{"compound": "the gas-phase reaction VCl3(OtBu) → VCl3 + OtBu", "method": "PBE0-D3(BJ)", "V-O distance to the leaving ligand in the reactant [Å]": 1.694, "total Wiberg-Mayer bond order to the leaving ligand": 1.21, "relaxed force constant of the bond that breaks [N/m]": 464, "Bader charge on the leaving ligand in the reactant [e]": -0.37, "electronic dissociation energy to unrelaxed fragments [kJ/mol]": 370}
{"compound": "CH3CH(CH3)OH on Al-terminated γ-TiAl(110)", "method": "rev-vdW-DF2", "zero-point energy change on adsorption [eV]": 0.03, "net Bader charge on the adsorbate [e]": -0.15, "work function change on adsorption (one adsorbate per 1.37 nm²) [eV]": -0.67, "highest harmonic wavenumber of the adsorbate [cm-1]": 3336}
{"compound": "amorphous In-Ga-Zn oxide (In:Ga:Zn = 3:1:1)", "system": "O atom (bonded to 2 In, 1 Ga and 1 Zn; 3.13 Å from the defect) at an O vacancy holding one H (charge +1; as H on metal; the missing O was bonded to 2 In and 1 Zn; nearest metals In at 1.8 Å, Zn at 1.9 Å, In at 2.1 Å, In at 3.3 Å and Zn at 3.4 Å)", "method": "r2SCAN", "remark": "not checked against measurements; a learned potential made the glass; includes a lasting rearrangement of the glass; without the cell's charged background, about 0.2 eV higher per unit of positive charge; with the core hole its sign may differ", "initial-state O 1s binding-energy shift (relative to its element's mean in the defect-free film) [eV]": -0.21, "initial-state O 1s binding-energy shift (relative to the same atom without the defect) [eV]": -0.09}
{"compound": "polar orthorhombic (Pca21) HfO2 with Co on 9.38% of the cation sites and compensating vacancies on 4.69% of the O sites", "system": "fully relaxed, one Hf29Co3O61 SQS, uniform switching through the tetragonal P4_2/nmc structure", "method": "r2SCAN+rVV10", "mean travel of the anions relative to the cations [Å]": 0.467, "effective charge of an anion over its travel [e]": -1.95}
{"compound": "O(2×2)/Ru(0001) surface with hcp-site O at 1/4 ML coverage", "system": "C atom (bonded to 3 H and Hf) of intact adsorbed HfCp2Me2, surface coverage 0.99 nm⁻²", "method": "r2SCAN ΔSCF on r2SCAN+rVV10 geometries", "remark": "its lab check passed, but had no case like this; at best metastable, as a reacted form is lower; the hole is probably overscreened in this small cell", "core-level C 1s binding energy (from the Fermi level, calibrated to one measured line) [eV]": 283.69}
{"compound": "thermal ALD of NbSi2 on Si-terminated NbSi2(10-12) using Nb(N(CH3)2)5 followed by SiH2I2", "system": "doses: 10 Pa for 2 s then 100 Pa for 10 s, with 5 s purges", "method": "a mean-field microkinetic model on r2SCAN+rVV10//rev-vdW-DF2 (worse than guessing on published processes)", "remark": "this model missed its lab check; growth from the precursor alone may be false; the model has no sink for the precursor's carbon, so any that stays limits growth; some by-products' volatility is assumed; saturation is unsure, as dense layers rebuild the surface; no growth of NbSi2, with solid Si3N4 favoured; that may be false, as this functional puts deposition too far uphill; not yet steady", "net Nb growth per cycle (200 °C) [atoms/nm²]": 0.00, "net Si growth per cycle (200 °C) [atoms/nm²]": 0.0082}
{"compound": "amorphous Ga-Zn oxide (Ga:Zn = 1:2)", "system": "Zn atom (bonded to 4 O; 3.39 Å from the defect) at an O vacancy holding one H (charge +1; as H on metal; the missing O was bonded to 2 Ga and 1 Zn; nearest metals Ga at 1.7 Å, Zn at 2.9 Å, Ga at 3.0 Å, Zn at 3.4 Å and Zn at 3.4 Å)", "method": "r2SCAN", "remark": "such values missed their lab check; a learned potential made the glass", "quadrupole coupling C_Q of ⁶⁷Zn [MHz]": -40.2, "field-gradient asymmetry η": 0.11}
{"compound": "hydroxylated anatase TiO2(001), with 4.7 terminal OH per nm²", "system": "reaction O-H* + (O)2Ti(OiPr)2* → (O)3Ti(OiPr)* + iPrOH (later ligand exchange; following O-H* + Ti(OiPr)4 → O-Ti(OiPr)3* + iPrOH and then O-H* + O-Ti(OiPr)3* → (O)2Ti(OiPr)2* + iPrOH; the grafted Ti is bonded to two O of the surface), 1.28 nm² cell", "method": "r2SCAN+rVV10", "remark": "may be largely strain", "length of the new Ti-O bond in the product [Å]": 1.94}
{"compound": "interstitial O in amorphous Ga-Zn-O with an Ga/Zn atomic ratio of 5/1", "system": "at a site where it rests at charge 0 as a peroxide ion, with O bonded to Ga at 1.94 Å, Ga at 2.27 Å, and O bonded to Ga at 1.92 Å, Zn at 2.25 Å, Ga at 2.32 Å", "method": "HSE06", "remark": "a learned potential made the glass; not checked against measurements, and a related check on crystals missed; a single hole may be bound too weakly; one site in one model", "transition level below conduction band (0/-1) [eV]": 1.87, "transition level below conduction band (-1/-2) [eV]": 1.84, "transition level above valence band (0/-1) [eV]": 1.50, "transition level above valence band (-1/-2) [eV]": 1.53}
{"compound": "reaction Al(iPr-amd)Cl2* → Al(iPr-amd)Cl* + Cl* on Al/Ni-terminated NiAl(110)", "system": "iPr-amd: N,N'-diisopropylacetamidinate", "method": "optB88-vdW//rev-vdW-DF2", "remark": "the same calculation in rev-vdW-DF2 missed its lab check", "activation barrier from the adsorbed reactant [eV]": 0.12, "energy of the transition state relative to the gas-phase reactant [eV]": -1.21}
{"compound": "BH2 adsorbed on Mo(110) precovered with 23.2 B per nm²", "system": "1.12 nm² cell", "method": "rev-vdW-DF2", "remark": "an adsorbed state may be short-lived", "shortest bond from adsorbate B to surface B [Å]": 1.69, "longest B-H bond length within the adsorbate [Å]": 1.21}
{"compound": "Dy2O3", "space_group": "Ia-3", "system": "As interstitial, chemical potentials referenced to the elemental phases", "method": "r2SCAN with HSE06 band edges", "remark": "a lower state may be missing; an unsure finite-size correction; the guest's 4f shell is frozen; not checked against measurements", "formation energy with Fermi level in mid gap [eV]": 4.17, "most stable charge with Fermi level in mid gap [e]": 3}
{"compound": "SiH⁻ formation from Si2H3 by gas-phase DEA with loss of neutral SiH2", "system": "parent molecule: disilenyl radical", "method": "ωB97M-V//ωB97X-D3(BJ)", "remark": "not checked against measurements", "thermochemical threshold energy at 0 K [eV]": 1.21}
{"compound": "N vacancy near the interface of a SiO2 layer on top of Si3N4", "system": "d = 1.1 Å from interface 2 into a-Si3N4, local coordination 3 × Si", "method": "HSE06", "remark": "one site in one model; the defect moves or rebonds away from this site; this method missed its lab check", "vertical level above valence band of amorphous Si3N4 (charge +1 to 0) [eV]": 3.82, "relaxation energy after the vertical transition (charge +1 to 0) [eV]": 1.53, "vertical level above valence band of amorphous Si3N4 (charge 0 to +1) [eV]": 0.98, "relaxation energy after the vertical transition (charge 0 to +1) [eV]": 1.31, "mass-weighted displacement ΔQ between the charge states (+1/0) [amu^½ Å]": 2.8}
{"compound": "HfO2/SiO2 on Si(110)", "system": "Si dangling bond (backed by three Si, a centre of the Pb family) near the interface, 0.9 Å into the Si from interface 1, the upper (110) face of Si against SiO2", "method": "HSE06", "remark": "one site in one model", "net spin moment (charge state -1) [μB]": 0.00, "length of the Si atom's shortest bond, to Si (charge state -1) [Å]": 2.307, "intrinsic atomic orbital (IAO) charge of the Si atom (charge state -1) [e]": -0.36}
{"compound": "reaction intermediate for the protolytic cleavage NbCl5 + N2H4 → Nb(NH2NH)Cl4 + HCl (gas phase)", "system": "2S + 1 = 1, sole reacting bonds: old H-N, new Nb-N", "method": "PBE0-D3(BJ)//ωB97X-D3(BJ)", "remark": "not checked against measurements", "enthalpy at 298 K relative to the separated reactants [kJ/mol]": -34.3}
{"compound": "amorphous Al2O3 with 7.2 OH per nm²", "system": "reaction [C5H7O2]* + Ru(EtCp)2 → EtCp* + [C5H7O2]Ru(EtCp)* (Ru(EtCp)2 = bis(ethylcyclopentadienyl)ruthenium) at a full inhibitor layer of acetylacetone (enol) (bound by Hacac + OH* → C5H7O2* + H2O; 3.6 per nm²), 1.11 nm² cell, gas at 10 Pa", "method": "transition-state theory on r2SCAN+rVV10", "remark": "not checked against measurements; a surface atom is drawn up, over an unknown barrier; from a constrained structure, not a true saddle; one patch of a glass that a learned potential made; the slab has a lower form; with estimated vibrations", "log10 of the reaction probability per collision (250 °C)": -42.0}
{"compound": "gas-phase dissociation GaMe(OSiMe3) → Ga(OSiMe3) + CH3", "method": "ωB97M-V//ωB97X-D3(BJ)", "remark": "not checked against measurements", "bond dissociation energy at 0 K [eV]": 0.75}
{"compound": "free-standing (01-11) film of 6 cation layers cut from hexagonal (P-3m1) La2O3", "system": "indexed with a = 3.9 Å, b = 3.9 Å, c = 6.1 Å, (2×1) slab, each surface with 3 adsorbed H2O per 55 Å²", "method": "PBEsol on r2SCAN+rVV10 geometries", "remark": "not checked against measurements", "energy relative to the bulk hexagonal (P-3m1) phase and free H2O at 0 K [meV per cation]": -101.7}
{"compound": "Ir(CH3C(O)CC(CH3)O)(acac)2 adsorbed on Ir(111)", "system": "acac: acetylacetonate", "method": "rev-vdW-DF2", "net Bader charge on the adsorbate [e]": -0.84, "work function change on adsorption (one adsorbate per 1.61 nm²) [eV]": -2.02, "highest harmonic wavenumber of the adsorbate [cm-1]": 3094}
{"compound": "2H-WS2", "space_group": "P6_3/mmc", "system": "Ru atom occupying a W lattice site", "method": "HSE06", "distance from the Ru atom to its nearest neighbour, S (charge +1) [Å]": 2.34, "displacement of the Ru atom from the lattice site (charge +1) [Å]": 0.15, "distance from the Ru atom to its nearest neighbour, S (charge 0) [Å]": 2.31, "displacement of the Ru atom from the lattice site (charge 0) [Å]": 0.28, "distance from the Ru atom to its nearest neighbour, S (charge -1) [Å]": 2.28, "displacement of the Ru atom from the lattice site (charge -1) [Å]": 0.37}
{"compound": "β-Si3N4(0001) with 6.0 F and 6.0 NH per nm²", "system": "recoil ejection of NH from the surface, individual trajectory after a 12.06 eV surface-normal kick toward the vacuum on NH as a whole, linked to the slab by 2 N–Si bonds, its N located 1.32 Å below the uppermost atom, 1.50 nm² cell at 0 K", "method": "r2SCAN molecular dynamics", "kinetic energy of the NH along the normal (at 4.46 fs) [eV]": 9.82, "kinetic energy of the NH along the normal (at 9.73 fs) [eV]": 5.86, "kinetic energy of the NH along the normal (at 16.45 fs) [eV]": 3.36, "kinetic energy of the NH along the normal (at 24.87 fs) [eV]": 2.15, "kinetic energy of the NH along the normal (at 35.13 fs) [eV]": 1.53, "kinetic energy of the NH along the normal (at 47.59 fs) [eV]": 0.77}
{"compound": "HCl at the H-terminated 4H-SiC(0001) surface, one H atom per topmost Si", "system": "associative (non-dissociative) adsorption at 1.02 nm⁻²", "method": "RPA@PBEsol//r2SCAN+rVV10", "remark": "not checked against measurements", "adsorption energy (negative if bound) [eV]": -0.06}
{"compound": "HF adsorbed on Mo/Si-terminated tetragonal MoSi2(110)", "method": "rev-vdW-DF2", "shortest bond from adsorbate F to surface Mo [Å]": 2.49, "F-H bond length within the adsorbate [Å]": 0.96}
{"compound": "2H-MoSe2", "space_group": "P63/mmc", "system": "B on Se's site", "method": "DD-RSH-CAM", "emission width at 300 K (electron capture at charge 0) [eV]": 0.18}
{"compound": "amorphous SiO2 surface with an OH density of 4.1 nm⁻²", "system": "etch step (*O)3Si(OH) + H2O(g) → (*O)2Si(OH)2 + *OH (H2O breaking the Si-O back bond), 1.45 nm² cell, Si site starting with 1.59, 1.61, 1.64 and 1.65 Å bonds to O", "method": "HSE06-D3(BJ)//r2SCAN+rVV10", "remark": "not checked against measurements; one patch of a glass that a learned potential made; one site of one small amorphous model; the surface is metastable, as it has a lower form", "adsorption energy before reaction (negative if bound) [eV]": -0.74, "reaction energy (from the separated reactants to the product) [eV]": -1.13, "reaction energy (from the separated reactants to the product, at the best site found) [eV]": -1.26}
{"compound": "pristine W(110)", "system": "reaction Hf(NEtMe)4 → C12H31HfN4* + H* (by C-H scission; Hf(NEtMe)4 = tetrakis(ethylmethylamido)hafnium) at a full inhibitor layer of (dimethylamino)trimethylsilane (bound by SiMe3(NMe2) → SiC5H14N* + ½ H2; 2.0 per nm²), 1.48 nm² supercell, gas pressure 10 Pa", "method": "transition-state theory on r2SCAN+rVV10", "remark": "not checked against measurements; the inhibitors move aside, over an unknown barrier; with estimated vibrations", "Arrhenius activation energy of the reaction from the adsorbed state (250 °C) [eV]": 1.15, "log10 of the prefactor of the reaction from the adsorbed state in s⁻¹ (250 °C)": 9.4, "log10 of the rate constant of the reaction from the adsorbed state in s⁻¹ (250 °C)": -1.7, "log10 of the reverse rate constant in s⁻¹ (250 °C)": 1.1, "log10 of the reaction probability per collision (250 °C)": -15.7}
{"compound": "a-In–Ga–Zn–O with cation ratio In:Ga:Zn = 1:1:2", "system": "O atom (bonded to 1 In and 2 Zn; 2.73 Å from the defect) at interstitial H (charge -1; as H on metal; nearest metals Ga at 1.6 Å, Zn at 2.1 Å, Ga at 2.6 Å, Zn at 2.7 Å and Ga at 3.1 Å)", "method": "HSE06 on r2SCAN geometries", "remark": "such values missed their lab check; a learned potential made the glass; usually not the lowest form at this charge", "quadrupole coupling C_Q of ¹⁷O [MHz]": 5.34}
{"compound": "(001)-stacked superlattice of MgO and CaO, both in the sodium chloride structure", "system": "1/1 cation-layer repeat, stress σ = 0, SG P4/mmm, axes apc ≤ bpc", "method": "PBEsol on r2SCAN+rVV10 geometries", "remark": "this method missed its lab check", "optical permittivity along a": 3.71, "optical permittivity along b": 3.71, "optical permittivity along c": 3.68}
{"compound": "H_ad–Re_Mo complex, free-standing 2H-phase MoS2 single layer", "method": "rev-vdW-DF2", "remark": "a lower bound, as the guest's own compounds aren't counted; not checked against measurements", "formation energy when neutral (Mo-rich, with Re from hcp Re and H from H2 gas) [eV]": 2.65, "formation energy when neutral (S-rich, with Re from hcp Re and H from H2 gas) [eV]": -0.03}
{"compound": "a-InGaZnO (In:Ga:Zn = 4:2:3) with one O atom replaced by F", "system": "O site with Ga–O = 1.85 Å and In–O = 2.09, 2.14 Å before defect formation", "method": "r2SCAN", "remark": "a learned potential made the glass; not checked against measurements; one site in one model", "reaction energy of filling the O vacancy (negative if favourable) (from ½F2, charge 0 when empty and +1 when filled, Fermi level at the conduction band minimum) [eV]": -5.14, "reaction energy of filling the O vacancy (negative if favourable) (from ½F2, charge +2 when empty and +1 when filled, Fermi level at the conduction band minimum) [eV]": -4.53}
{"compound": "Re(0001) with 3.8 F per nm² on its terrace", "system": "etch step *ReF + *F → ReF2(g) (the Re is an adatom, and takes F from the terrace), 1.05 nm² cell", "method": "transition-state theory on RPBE//r2SCAN+rVV10", "remark": "not checked against measurements; the products lie above the transition state", "log10 of the rate constant of crossing the barrier in s⁻¹ (25 °C)": 6.1, "log10 of the rate constant of crossing the barrier in s⁻¹ (250 °C)": 9.0, "log10 of the rate constant of crossing the barrier in s⁻¹ (600 °C)": 10.6}